DFT results

| crystal | space group | method | volumetric mass density [g/cc] | mean distance to the closest neighbouring atom [Å] | a [Å] | lattice constant b [Å] | lattice constant c [Å] | conventional unit cell angle β [degrees] |
|---|---|---|---|---|---|---|---|---|
| Pb₄GeSn₃ | No. 8 | PBEsol | 7.183 | 2.799 | 15.56 | 4.642 | 8.162 | 99.51 |